First-principles data

[r²SCAN] PtSnSi [#166]: electron–phonon coupling constant λ = 0.70, Σλ_ν/λ for the three lowest phonon branches (ν = 1–3) = 49 %, SC transition temperature (Tc) = 2.4 K, anisotropic Tc = 2.4 K, Tc (McMillan) = 2.8 K, superconducting transition temperature from the Allen–Dynes formula = 2.9 K